SevenNet-0 (machine-learned potential) gives CoIrPt8 (P4/m) a cell volume per atom of 15.2 Å³/atom.